{"formula": "PtSi (platinum monosilicide)", "sg": "Pnma", "case": "N at a vacancy of Pt near Pt on Si's site", "xc": "DFT (r2SCAN)", "remark": "not checked against measurements; the crystal distorts easily, so it may depend on the cell; may not be converged with the cell's size; may depend on the cell's size", "formation energy relative to that of off-center N on Si's site [eV]": -1.21}
{"formula": "NiF2(110)", "case": "top Ni atom (originally bonded to 5 F) carrying 1 Me2amd (the surface has 1 F fewer; Me2amd = N,N'-dimethylacetamidinate), 1.20 nm² cell", "xc": "r2SCAN+rVV10", "atoms-in-molecules (AIM) Bader charge of Ni [e]": 1.41, "net Bader charge of all ligands [e]": -0.42, "outward shift of the Ni atom [Å]": 0.06, "d_min(Ni–surface) [Å]": 2.01, "remaining surface coordination of the Ni atom, ligands excluded": 5}
{"formula": "rhombohedral lanthanum aluminium oxide", "sg": "R-3c", "case": "copper replacing aluminum, spin state with total moment 1 μB for defect charge -1 and 0 μB for defect charge -2", "xc": "hybrid DFT (HSE06)", "mass-weighted lattice relaxation ΔQ between the -1 and -2 charge states [amu^½ Å]": 3.44, "max. atomic displacement, -1/-2 [Å]": 0.15}
{"formula": "SiO2/4H-SiC(11-20) structure after nitridation", "case": "C atom (bonded to 1 C at 1.65 Å and 3 Si at 1.92 to 1.94 Å; bonded to the added C; 3.8 Å into the 4H-SiC from the interface) at C on Si's site (charge 0; 3.7 Å into the 4H-SiC from the interface) in a stack", "xc": "r2SCAN ΔSCF on HSE06 geometries", "remark": "atoms' shifts narrowly missed their lab check; one small model of the interface", "defect-induced shift in the C 1s binding energy of the same atom [eV]": 0.65}
{"formula": "4H-carborundum", "sg": "P6_3mc", "case": "aluminum replacing carbon, at the h site of C, total magnetic moment 1 μ_B for q = 0 and 0 μ_B for q = -1, metastable configuration for q = -1", "xc": "hybrid DFT (HSE06)", "remark": "the same atoms are lower as another defect", "mass-weighted lattice relaxation ΔQ between the 0 and -1 charge states [amu^½ Å]": 0.79, "max. atomic displacement, 0/-1 [Å]": 0.07}
{"formula": "hydroxylated hexagonal La2O3(0001) with a surface OH concentration of 10.0 × 10¹⁴ cm⁻²", "case": "C atom (bonded to H, N and C; one of 2 alike) of intact adsorbed pyridine, surface coverage 0.83 nm⁻²", "xc": "PBEsol ΔSCF on r2SCAN+rVV10 geometries", "remark": "not checked against measurements; one of several forms of this termination; the surface is metastable, as it has a lower form; a little less sure, as it converged slowly", "core-level C 1s binding-energy shift relative to C bonded to H, N and C in gaseous pyridine [eV]": -1.19}
{"formula": "a single Fe adatom at a close-packed step of Ni(100)", "xc": "transition-state theory on r2SCAN+rVV10 with RPBE's prefactor", "remark": "this method missed its lab check on barriers", "k_edge per path for hopping along the step foot (T = 25 °C) [s⁻¹]": 51000, "k_edge per path for hopping along the step foot (T = 100 °C) [s⁻¹]": 2e+06, "k_edge per path for hopping along the step foot (T = 250 °C) [s⁻¹]": 1.3e+08, "k_edge per path for hopping along the step foot (T = 400 °C) [s⁻¹]": 1.3e+09}
{"formula": "rock-salt zirconium(III) nitride", "sg": "Fm-3m", "case": "niobium replacing zirconium", "xc": "DFT (PBEsol)", "remark": "not checked against measurements", "principal value of the isotropic elastic dipole tensor, P (positive = expansive) [eV]": -4.6}
{"formula": "non-crystalline In–Ga–Zn oxide with [In]:[Ga]:[Zn] = 2:3:1", "case": "Ga atom (bonded to 4 O; 2.61 Å from the defect) at interstitial H (charge -1; as a hydroxyl; nearest metals Zn at 2.3 Å, Zn at 2.4 Å, Ga at 2.5 Å, Ga at 2.6 Å and Zn at 2.7 Å)", "xc": "HSE06 on r2SCAN geometries", "remark": "such values missed their lab check; a learned potential made the glass; metals trap two of the electrons, and in HSE06 such forms are almost never as stable as charge +1; the sign means little, as η is near 1", "⁷¹Ga quadrupolar coupling constant C_Q [MHz]": 6.1}
{"formula": "CCCHCHCHCO(ads) → CHCHCHCC(ads) + CO(ads) on Ir(100)", "xc": "r2SCAN+rVV10//rev-vdW-DF2", "remark": "not checked against measurements", "surface reaction energy ΔE, each adsorbate in its own cell [eV]": -1.02}
{"formula": "amorphous indium zinc oxide with an atomic In:Zn ratio of 1:2", "case": "Zn atom (neighbours O at 1.98, 2.01 and 2.02 Å; H at 1.63 Å; nearest metal Zn at 2.68 Å; 1.63 Å from the defect) at an O vacancy holding one H (charge +1; as H on metal; the missing O was bonded to 3 Zn; nearest metals Zn at 1.7 Å, Zn at 1.8 Å, Zn at 2.7 Å, Zn at 2.9 Å and Zn at 3.2 Å)", "xc": "LAK on r2SCAN geometries", "remark": "such values missed their lab check; a learned potential made the glass", "C_Q(⁶⁷Zn) [MHz]": 27.2, "quadrupolar asymmetry parameter ηQ": 0.31}
{"formula": "interfacial Y in the Cu(111)/Si3N4(0001) coincidence interface (beta polymorph of Si3N4)", "case": "solute replacing the most compressed Cu atom, one per 0.50 nm², 9:1 surface-cell coincidence, 0° rotation, strain on Si3N4 -0.3% and -0.3%", "xc": "DFT (r2SCAN)", "remark": "not checked against measurements; an idealized interface, with no sites tried inside the Si3N4", "impurity segregation energy with respect to the substitutional position in bulk Cu (negative = attractive) [eV]": 0.47}
{"formula": "H–Ge(111) (one Ge–H bond per top-layer atom)", "case": "C atom (in C3H9Si; bonded to 3 H and Si; one of 3 alike) of the adsorbed product of the step Ge-H* + SiMe3(NMe2) → Ge-SiMe3* + HNMe2, surface coverage 0.80 nm⁻²", "xc": "r2SCAN ΔSCF on r2SCAN+rVV10 geometries", "remark": "its lab check passed, but had no case like this; the product may have lower forms", "C 1s binding energy (referenced to the vacuum level of the adsorbate-free surface, calibrated to one measured line) [eV]": 288.74}
{"formula": "Hf0.25Zr0.75O2 + 3.12 at.% Ca (cation basis), orthorhombic Pbca, antipolar, with 1.56% of O sites empty to balance the dopant charge", "case": "zero external stress, random alloy modelled by one Zr24Hf7CaO63 SQS", "xc": "HSE06 on r2SCAN+rVV10 geometries", "remark": "not checked against measurements", "HOMO energy relative to the polar Pca2_1 phase, anion-aligned [eV]": -0.11, "CBM position referenced to the CBM of the polar Pca21 phase, using anion alignment [eV]": 0.08}
{"formula": "gas-phase dissociation Zr(OMe)4(OMe2)⁺ → Zr(OMe)3(OMe2)⁺ + OCH3", "xc": "ωB97M-V//ωB97X-D3(BJ)", "remark": "not checked against measurements", "dissociation energy at 0 K [eV]": 0.96}
{"formula": "H-passivated Si0.5Ge0.5(100)-2×1 surface with one H atom per dimer atom", "case": "band of the antisymmetric deformation of CH3 bonded to C (mixed with the scissor of CH2 bonded to C and N; antisymmetric deformation of CH3 bonded to N; 8 modes per cell) at the reacting site after the step Si-H* + Hf(NEtMe)4 → Si-Hf(NEtMe)3* + HNEtMe, simulation cell of 1.2 nm²", "xc": "rev-vdW-DF2", "remark": "one random arrangement of the alloy; the product may have lower forms", "intensity-weighted band centre (harmonic) [cm-1]": 1434}
{"formula": "CoSi2 (cobalt disilicide)", "sg": "Fm-3m", "case": "neutral silicon vacancy, reference state for the removed atom: pure Si", "xc": "r2SCAN+rVV10 on rescaled r2SCAN geometries", "remark": "not checked against measurements", "E_f [eV]": 2.5}
{"formula": "an O vacancy near the interface of amorphous La2O3 on amorphous SiO2", "case": "3.3 Å into the amorphous SiO2 from interface 2, at a site bonded to 2 Si, Fermi level at the VBM of amorphous La2O3, against O2 molecules", "xc": "hybrid DFT (HSE06)", "remark": "one site in one model; a nearby site is lower; a lower state of another sort isn't counted; not checked against measurements", "defect formation energy E_f for q = +2 [eV]": 2.77}
{"formula": "amorphous In-Zn oxide (In:Zn = 5:1)", "case": "O atom (bonded to 4 In at 2.15 to 2.24 Å), defect-free, quenched sample 4", "xc": "DFT (r2SCAN)", "remark": "such values missed their lab check; a learned potential made the glass", "¹⁷O quadrupole coupling constant (C_Q) [MHz]": 1.26, "quadrupolar asymmetry parameter ηQ": 0.74}
{"formula": "β-trisilicon tetranitride", "sg": "P6_3/m", "case": "silver replacing silicon, charge +1, spin 2, about Cs symmetry, nucleus: Si with 4 N at 1.69 to 1.74 Å, 3.6 Å from the atom with the most spin, mean of 2 alike", "xc": "DD-PBE0 on HSE06 geometries", "remark": "the ground state is unsure", "atomic spin population (Voronoi partitioning) [electrons]": 0.007}
{"formula": "outdiffusion of nitrogen at the RuAl(100) surface with Al termination", "case": "N adlayer at 9.8 at./nm² (7 at./cell), only the most weakly held atom starting below the surface, from its energetically preferred site within a depth of 2.15 Å to its preferred surface site", "xc": "r2SCAN+rVV10 on rescaled rev-vdW-DF2 geometries", "remark": "not checked against measurements; not the effective barrier, as the route passes a lower minimum that would trap the atom", "saddle-point energy relative to the initial site, ZPE not included [eV]": 2.19}
{"formula": "sublimation Mg2(thd)2(dmamp)2(s) → Mg2(thd)2(dmamp)2(g)", "case": "molecular crystal, space group P-1, Z = 1 in the primitive cell", "xc": "rev-vdW-DF2", "remark": "this method missed its lab check on differences between like compounds", "zero-point energy contribution to the sublimation enthalpy [kJ mol⁻¹]": -2.6}
{"formula": "an O vacancy with added H and F near the interface of amorphous SiO2 on amorphous InGaZnO4", "case": "1.6 Å into the amorphous SiO2 from interface 1", "xc": "HISS", "remark": "one site in one model; includes a wider rearrangement of the stack; not checked against measurements", "passivation energy relative to H2 and F2 molecular reservoirs (negative = exothermic), EF at midgap of amorphous InGaZnO4 [eV]": -5.79, "passivation reaction energy (negative if exothermic) from HF, Fermi level at mid-gap of amorphous InGaZnO4 [eV]": -2.75}
{"formula": "amorphous gallium zinc oxide with an atomic Ga:Zn ratio of 1:5", "case": "Zn atom (bonded to 3 O; to 4 O without the defect; 1.61 Å from the defect) at an O vacancy (charge 0; the missing O was bonded to 4 Zn; nearest metals Zn at 1.6 Å, Zn at 1.7 Å, Zn at 1.7 Å, Zn at 2.0 Å and Zn at 3.1 Å)", "xc": "HSE06 on r2SCAN geometries", "remark": "such values missed their lab check; a learned potential made the glass", "C_Q(⁶⁷Zn) [MHz]": 29.2}